DFT results

Formula & Symmetry & Case & Method & Work function [eV] \\
\hline
PtPd4 & I4/m & (1 1 0) face, thickness t = 13.0 Å & r2SCAN+D3(BJ)-ATM+SOC & 4.77 \\